Ir3Ga2Al (P4/mmm, #123), In_Ga, 1 in 8 by HSE06 -> substitution energy 1.16 eV
AlB2-type hafnium diboride (P6/mmm, #191), F_B, 1 in 16 by WC (remark: doubtful: it includes the strain energy of another functional's geometry) -> substitution energy 3.32 eV